First-principles data

Calculations on an O atom (bonded to 1 H at 0.96 Å and 1 Si at 1.60 Å with an angle of 119°; 4.8 Å from the defect's centre; 3.5 Å into the amorphous SiO2 from the interface at the Si face (0001) of 4H-SiC) at an O vacancy (charge 0; 3.8 Å into the amorphous SiO2 from the interface at the C face (000-1) of 4H-SiC) in a stack of SiO2/4H-SiC (polar faces) with hybrid DFT (HSE06) (remark: one small model of the interface) yield an intrinsic-atomic-orbital (IAO) charge of O (ground state) of -0.85 e.

With hybrid DFT (HSE06), we obtain for an O atom (bonded to 2 Si at 1.63 to 1.64 Å with an angle of 144°; 3.4 Å from the defect's centre; 0.5 Å into the amorphous SiO2 from the interface) at a Si dangling bond (backed by three Si, a centre of the Pb family) (charge +1; 1.3 Å into the Si from the interface) in a stack of crystalline Si(110) with a nitrided SiO2 overlayer (remark: one small model of the interface) an intrinsic-atomic-orbital (IAO) charge of O (ground state) of -0.88 e.

Calculations on an O atom (bonded to 2 Si at 1.64 Å with an angle of 149°; 1.6 Å from the defect's centre; at the Si/SiO2 interface at the channel's lower face) at a Si dangling bond (backed by two Si and one O) (charge 0; spin moment 1 μB; 0.5 Å into the Si from the Si/SiO2 interface at the channel's lower face) in a stack of HfO2/SiO2 on Si(001) with hybrid DFT (HSE06) (remark: one small model of the interface) yield an intrinsic-atomic-orbital (IAO) charge of O (ground state) of -0.89 e.

With hybrid DFT (HSE06), we obtain for an O atom (bonded to 3 Hf at 2.05 to 2.29 Å; 2.8 Å from the defect's centre; 1.7 Å into the amorphous HfO2 from the interface) at Ti on Hf's site (charge -3; spin moment 1 μB; at the interface) in a stack of a-HfO2-coated a-SiO2 (remark: one small model of the interface; includes a wider rearrangement of the stack; atoms move off their sites) an intrinsic-atomic-orbital (IAO) charge of O (ground state) of -0.84 e.